Calculated properties

B on Si's site next to Mg on Si's site in 4H-SiC (P63mc) (4H polytype, charge -2, C1 symmetry, local vibrational mode: the 3rd highest of 3, mostly of atoms other than the defect's B, in a phonon gap) was studied in r2SCAN meta-GGA (remark: its lab check passed, but had no case like this), where its harmonic wavenumber equals 660 1/cm and its harmonic vibrational frequency with the defect's ¹¹B replaced by ¹⁰B equals 662 1/cm.
Within r2SCAN+rVV10, a surface O atom (bonded to H and Si, and to Ga of the adsorbate; donating an H bond to O; level with the adsorbate-free surface's top heavy atom) beside intact adsorbed Ga2Cl6 on α-cristobalite SiO2(101) with 4.9 single silanols per nm² (coverage 0.61 per nm²) (remark: partly dissociated, with a bond stretched by over 18%) is found to have an O–H bond length of 0.98 Å, an O–Si bond length of 1.70 Å, a distance from surface O to the bonded Ga atom of the adsorbate of 1.98 Å and a d(H···O) of the donated H-bond of 2.15 Å.
Er at the Ge position in ordered GeSe0.75S0.25 (P-1) (an ordered alloy, on the 2i site with 1 S + 2 Se neighbours at a mean 2.53 Å) was studied in r2SCAN+rVV10, where its Q_Bader(Er), q = +1 equals 1.89 e.
the reaction cyclo[CH(SiCl3)CHCHCHCH]* → cyclo[CH(SiCl2)CHCHCHCH]* + Cl* on Si-terminated ZrSi2(021) (axes c < a < b) was studied in RPBE//rev-vdW-DF2 (remark: not checked against measurements), where its reaction energy with each species adsorbed separately equals -0.42 eV.
a free-standing (211) film of 5 cation layers cut from antipolar orthorhombic (Pbca) ZrO2 (indexed on a 10.1 × 5.3 × 5.1 Å cell, at -3% biaxial strain, bare) was studied in one-shot HSE06 on r2SCAN+rVV10 orbitals and geometries (remark: this method missed its lab check; the k-mesh can miss a band edge), where its ionisation energy from the bulk band edge (mean of both faces) equals 7.77 eV.
Within HSE06 on r2SCAN geometries, an O atom (bonded to 2 In and 1 Zn; 2.80 Å from the defect) at an O vacancy holding one H (charge -1; as H on metal; the missing O was bonded to 1 In and 3 Zn; nearest metals Zn at 1.7 Å, Zn at 1.9 Å, In at 2.0 Å, Zn at 2.1 Å and Zn at 3.3 Å) in amorphous phase of In-Ga-Zn-O with 3:1:2 cation stoichiometry (remark: such values missed their lab check; a learned potential made the glass; it may ionize in a larger cell; metals trap two of the electrons, and in HSE06 such forms are almost never as stable as charge +1) is found to have a C_Q (e²qQ/h) of ¹⁷O of 5.16 MHz.
The reaction SiCl4 → SiCl3* + Cl* (dissociative adsorption) on adsorbate-free Ta(110) (1.23 nm² cell) was studied in rev-vdW-DF2//r2SCAN+rVV10 (remark: not checked against measurements), where its pre-reaction adsorption energy, negative when bound equals -0.35 eV.
Within r2SCAN meta-GGA, a Ga atom (bonded to 4 O; 3.74 Å from the defect) at interstitial H (charge -1; as a hydroxyl; nearest metals Zn at 2.6 Å, In at 2.7 Å, Ga at 3.4 Å, Ga at 3.5 Å and Zn at 3.6 Å) in low-density non-crystalline InGaZnO4 (mass density 5.24 g/cm³) (remark: such values missed their lab check; a learned potential made the glass; metals trap two of the electrons, and in HSE06 such forms are almost never as stable as charge +1; includes a lasting rearrangement of the glass; the sign means little, as η is near 1) is found to have a gallium-71 quadrupolar coupling C_Q of 14.3 MHz and an electric field gradient asymmetry parameter of 0.94.
Within LC-ωPBE-D3(BJ)/SMD//B3LYP-D4, the cleavage of the Mo–O bond by H2O2 (O–O bond retained) in water for the MoO2(OH)-OMoO2OH cluster model of MoO3 (3 further explicit waters, etchant at 1 mol/L, a path on which the metal first binds the new group) (remark: this method missed its lab check; includes the metal's uptake of water; the metal may hold too few waters; forms with a further bridge, which can be much lower, were left out) is found to have a ΔG of INT3 vs. separated reactants (bond intact, new ligand other than H2O on the metal, 25 °C) of 4.1 kJ mol⁻¹, a G(TS4) − G(separated reactants) for Mo-O cleavage at 25 °C of 37.1 kJ mol⁻¹ and a relative free energy of the product complex (PC) at 25 °C, with the sum of the isolated reactants set to zero of 7.9 kJ mol⁻¹.
Cd diffusing by the vacancy mechanism in molybdenum carbide MoC (P-6m2) (on Mo's site, paired with a vacancy of Mo) was studied in RPBE on r2SCAN geometries (remark: not checked against measurements), where its solute–vacancy binding energy (positive = attractive) equals 0.98 eV.
an O vacancy near the interface of orthorhombic Hf0.5Zr0.5O2(100) on amorphous Al2O3 (1.3 Å into the amorphous Al2O3 from interface 1, at a site bonded to 3 Al, Fermi level at the VBM of orthorhombic Hf0.5Zr0.5O2, against O2 molecules) was studied in HISS (remark: one site in one model; not checked against measurements), where its defect formation energy E_f for q = +1 equals 2.90 eV and its defect formation energy E_f for q = 0 equals 6.92 eV.
a single Ir adatom at an A step (with a square microfacet) of Ti(0001) was studied in transition-state theory on PBEsol (remark: the same calculation in r2SCAN+rVV10 missed its lab check on barriers; the adatom is metastable, as it's lower once it enters or rearranges the surface; the program warned about an electronic state), where its downhill hop rate across the step edge, per path, 25 °C equals 79 s⁻¹, its downhill hop rate across the step edge, per path, 100 °C equals 9400 s⁻¹, its downhill hop rate across the step edge, per path, 250 °C equals 2.2e+06 s⁻¹ and its downhill hop rate across the step edge, per path, 400 °C equals 4.4e+07 s⁻¹.
Within transition-state theory on r2SCAN+rVV10, a single Na adatom on Al(100) (remark: this method missed its lab check on barriers; only a scale, as the barrier is under 3 kT) is found to have a jump rate per path along the easiest diffusion direction at 400 °C of 2.2e+11 s⁻¹.
An O atom (bonded to 2 In and 1 Zn; to 3 In and 1 Zn without the defect; 2.45 Å from the defect) at interstitial H (charge +1; as a hydroxyl; nearest metals In at 2.7 Å, Zn at 2.7 Å, In at 2.8 Å, In at 2.9 Å and In at 3.2 Å) in non-crystalline In-Zn oxide of metal composition In:Zn = 5:1 was studied in LAK on r2SCAN geometries (remark: such values missed their lab check; a learned potential made the glass; includes a lasting rearrangement of the glass), where its C_Q (e²qQ/h) of ¹⁷O equals 4.00 MHz.
Within r2SCAN meta-GGA, an O atom (of a hydroxyl; neighbours In at 2.17 Å (which has 6 O), In at 2.18 Å (6 O); H at 0.979 Å; 0.98 Å from the defect) at interstitial H (charge -1; as a hydroxyl; nearest metals Ga at 2.6 Å, Ga at 2.7 Å, In at 2.7 Å, In at 2.8 Å and In at 3.2 Å) in amorphous phase of In-Ga-Zn-O with 3:1:1 cation stoichiometry (remark: not checked against measurements; a learned potential made the glass; metals trap two of the electrons, and in HSE06 such forms are almost never as stable as charge +1; without the cell's charged background, about 0.2 eV higher per unit of positive charge; with the core hole its sign may differ) is found to have an initial-state chemical shift of the O 1s binding energy from its mean in the defect-free film of -0.21 eV and an initial-state O 1s core-level binding energy shift relative to the same atom in the defect-free structure of 0.13 eV.
Bi at the Mg position in B1 MgO (charge +3, no free-carrier scattering, 1e20 defects/cm³) was studied in PBEsol (partly with r2SCAN force constants) + T-matrix and Boltzmann transport (remark: the same calculation in r2SCAN missed its lab check on dopants that give free carriers; the defect's scattering is probably a little low), where its average phonon-defect scattering rate at 2 THz due to force-constant changes only equals 0.31 ns⁻¹, its average phonon-defect scattering rate at 3 THz due to force-constant changes only equals 1.5 ns⁻¹, its average phonon-defect scattering rate at 4 THz due to force-constant changes only equals 3.9 ns⁻¹, its average phonon-defect scattering rate at 6 THz due to force-constant changes only equals 24 ns⁻¹, its average phonon-defect scattering rate at 8 THz due to force-constant changes only equals 150 ns⁻¹ and its average phonon-defect scattering rate at 12 THz due to force-constant changes only equals 250 ns⁻¹.